First-principles data

Formula, Symmetry, Functional, Remark, Result
SrCuIrO6, #5, r2SCAN and HSE06, signs depend on the cell's orientation, piezoelectric stress coefficient (e34) -0.30 C/m²; piezoelectric stress coefficient (e36) 0.14 C/m²
Na5Er4Si4O16F, #82, r²SCAN, signs depend on the cell's orientation, piezoelectric stress coefficient (e14) -0.07 C/m²; piezoelectric stress coefficient (e15) -0.01 C/m²; piezoelectric stress coefficient (e31) -0.33 C/m²; piezoelectric stress coefficient (e36) -0.08 C/m²
Zr2FePtSb2, #122, r²SCAN, signs depend on the cell's orientation, piezoelectric stress coefficient (e14) 0.38 C/m²; piezoelectric stress coefficient (e36) 0.72 C/m²
Ga3AsSe3, #8, r2SCAN+rVV10 and r2SCAN, signs depend on the cell's orientation, piezoelectric stress coefficient (e11) 0.09 C/m²; piezoelectric stress coefficient (e12) 0.13 C/m²; piezoelectric stress coefficient (e13) 0.01 C/m²; piezoelectric stress coefficient (e15) 0.09 C/m²; piezoelectric stress coefficient (e24) 0.17 C/m²; piezoelectric stress coefficient (e26) 0.13 C/m²
CrSnAsO6, #102, r2SCAN+U and HSE06, signs depend on the cell's orientation, piezoelectric stress coefficient (e15) 0.00 C/m²; piezoelectric stress coefficient (e31) -0.05 C/m²; piezoelectric stress coefficient (e33) 0.06 C/m²
Li2MgSi, P-43m, r²SCAN, signs depend on the cell's orientation, piezoelectric stress coefficient (e14) -0.16 C/m²
cubic trizirconium tetranitride, -, r²SCAN, signs depend on the cell's orientation, piezoelectric stress coefficient (e14) -0.85 C/m²
BaCaAl4O8, Imm2, r²SCAN, signs depend on the cell's orientation, piezoelectric stress coefficient (e15) 0.19 C/m²; piezoelectric stress coefficient (e24) 0.05 C/m²; piezoelectric stress coefficient (e31) -0.05 C/m²; piezoelectric stress coefficient (e32) 0.14 C/m²; piezoelectric stress coefficient (e33) -1.25 C/m²
Ag3VTe4, #215, r2SCAN+rVV10 and r2SCAN, signs depend on the cell's orientation, piezoelectric stress coefficient (e14) -0.18 C/m²
V5W3O20, P1, r2SCAN+U and HSE06, signs depend on the cell's orientation, piezoelectric stress coefficient (e11) -0.23 C/m²; piezoelectric stress coefficient (e12) 0.08 C/m²; piezoelectric stress coefficient (e13) 0.05 C/m²; piezoelectric stress coefficient (e14) 0.01 C/m²; piezoelectric stress coefficient (e15) 0.00 C/m²; piezoelectric stress coefficient (e16) 0.00 C/m²
BiAlTeCl4, #82, r2SCAN+rVV10 and r2SCAN, signs depend on the cell's orientation, piezoelectric stress coefficient (e14) -0.01 C/m²; piezoelectric stress coefficient (e15) 0.00 C/m²; piezoelectric stress coefficient (e31) 0.07 C/m²; piezoelectric stress coefficient (e36) 0.07 C/m²
BaSrCu2S2F2, #99, r²SCAN, signs depend on the cell's orientation, piezoelectric stress coefficient (e15) -0.16 C/m²; piezoelectric stress coefficient (e31) -0.20 C/m²; piezoelectric stress coefficient (e33) -0.04 C/m²
SrZnO2 (strontium zincate), #152, r²SCAN, signs depend on the cell's orientation, piezoelectric stress coefficient (e11) 1.14 C/m²; piezoelectric stress coefficient (e14) 0.19 C/m²
wurtz-stannite Ag2CdSnS4, -, r2SCAN+rVV10 and r2SCAN, signs depend on the cell's orientation, piezoelectric stress coefficient (e15) -0.20 C/m²; piezoelectric stress coefficient (e24) -0.23 C/m²; piezoelectric stress coefficient (e31) -0.20 C/m²; piezoelectric stress coefficient (e32) -0.27 C/m²; piezoelectric stress coefficient (e33) 0.48 C/m²
Hf2Pd2GaSb, #122, r²SCAN, signs depend on the cell's orientation, piezoelectric stress coefficient (e14) -0.34 C/m²; piezoelectric stress coefficient (e36) -0.29 C/m²
NaH6TeO6F, #146, r2SCAN+rVV10 and r2SCAN, signs depend on the cell's orientation, piezoelectric stress coefficient (e11) -0.09 C/m²; piezoelectric stress coefficient (e14) 0.03 C/m²; piezoelectric stress coefficient (e15) -0.01 C/m²; piezoelectric stress coefficient (e22) -0.03 C/m²; piezoelectric stress coefficient (e31) 0.30 C/m²; piezoelectric stress coefficient (e33) 0.71 C/m²
MgHgZn2S4, #121, r²SCAN, signs depend on the cell's orientation, piezoelectric stress coefficient (e14) 0.34 C/m²; piezoelectric stress coefficient (e36) 0.21 C/m²
MgRhF6, #149, r2SCAN and HSE06, signs depend on the cell's orientation, piezoelectric stress coefficient (e14) -0.36 C/m²; piezoelectric stress coefficient (e22) 0.14 C/m²
BaAg2GeTeS3, #1, r2SCAN+rVV10 and r2SCAN, signs depend on the cell's orientation, piezoelectric stress coefficient (e11) -0.48 C/m²; piezoelectric stress coefficient (e12) -0.08 C/m²; piezoelectric stress coefficient (e13) -0.35 C/m²; piezoelectric stress coefficient (e14) 0.06 C/m²; piezoelectric stress coefficient (e15) 0.05 C/m²; piezoelectric stress coefficient (e16) 0.07 C/m²
Sr3CaNi2W2O12, #1, r2SCAN+U and HSE06, signs depend on the cell's orientation, piezoelectric stress coefficient (e31) 0.10 C/m²; piezoelectric stress coefficient (e32) -0.14 C/m²; piezoelectric stress coefficient (e33) 0.04 C/m²; piezoelectric stress coefficient (e34) -0.11 C/m²; piezoelectric stress coefficient (e35) -0.05 C/m²; piezoelectric stress coefficient (e36) 0.00 C/m²
Ga2TiO5, #4, r²SCAN, signs depend on the cell's orientation, piezoelectric stress coefficient (e14) 0.05 C/m²; piezoelectric stress coefficient (e16) 0.09 C/m²; piezoelectric stress coefficient (e21) -0.59 C/m²; piezoelectric stress coefficient (e22) -0.18 C/m²; piezoelectric stress coefficient (e23) 0.41 C/m²; piezoelectric stress coefficient (e25) -0.41 C/m²
Cu2ZnSiTe2Se2, #5, r²SCAN, signs depend on the cell's orientation, piezoelectric stress coefficient (e34) 0.05 C/m²; piezoelectric stress coefficient (e36) 0.03 C/m²
AgMg2GaSe4, #121, r2SCAN+rVV10 and r2SCAN, signs depend on the cell's orientation, piezoelectric stress coefficient (e14) -0.21 C/m²; piezoelectric stress coefficient (e36) -0.16 C/m²
In2S3 (indium sulphide), #109, r2SCAN+rVV10 and r2SCAN, signs depend on the cell's orientation, piezoelectric stress coefficient (e15) -0.17 C/m²; piezoelectric stress coefficient (e31) -0.20 C/m²; piezoelectric stress coefficient (e33) 0.13 C/m²
Ru2SeS3, P21, r²SCAN, signs depend on the cell's orientation, piezoelectric stress coefficient (e14) 0.01 C/m²; piezoelectric stress coefficient (e16) 0.05 C/m²; piezoelectric stress coefficient (e21) -0.02 C/m²; piezoelectric stress coefficient (e22) -0.10 C/m²; piezoelectric stress coefficient (e23) 0.01 C/m²; piezoelectric stress coefficient (e25) 0.02 C/m²
KCoAu3(CN)6, #149, r2SCAN and HSE06, signs depend on the cell's orientation, piezoelectric stress coefficient (e14) -0.04 C/m²; piezoelectric stress coefficient (e22) 0.06 C/m²
InGa7As8, #216, r²SCAN, signs depend on the cell's orientation, piezoelectric stress coefficient (e14) -0.23 C/m²
Y3BO6 (yttrium oxyborate), #36, r²SCAN, signs depend on the cell's orientation, piezoelectric stress coefficient (e15) 0.03 C/m²; piezoelectric stress coefficient (e24) -0.58 C/m²; piezoelectric stress coefficient (e31) -0.55 C/m²; piezoelectric stress coefficient (e32) -0.95 C/m²; piezoelectric stress coefficient (e33) -0.50 C/m²
Co4SnS8, #216, r²SCAN, signs depend on the cell's orientation, piezoelectric stress coefficient (e14) 0.05 C/m²
FeW3(PO4)6, #1, r2SCAN+U and HSE06, signs depend on the cell's orientation, piezoelectric stress coefficient (e21) 0.05 C/m²; piezoelectric stress coefficient (e22) -0.11 C/m²; piezoelectric stress coefficient (e23) -0.12 C/m²; piezoelectric stress coefficient (e24) -0.13 C/m²; piezoelectric stress coefficient (e25) -0.11 C/m²; piezoelectric stress coefficient (e26) 0.09 C/m²
Li2SrSiO4 (lithium strontium orthosilicate), #152, r²SCAN, signs depend on the cell's orientation, piezoelectric stress coefficient (e11) 0.19 C/m²; piezoelectric stress coefficient (e14) -0.03 C/m²
MnFe(PO4)2, #26, r2SCAN+U and HSE06, signs depend on the cell's orientation, piezoelectric stress coefficient (e15) -0.25 C/m²; piezoelectric stress coefficient (e24) 0.29 C/m²; piezoelectric stress coefficient (e31) 0.06 C/m²; piezoelectric stress coefficient (e32) 0.24 C/m²; piezoelectric stress coefficient (e33) 0.12 C/m²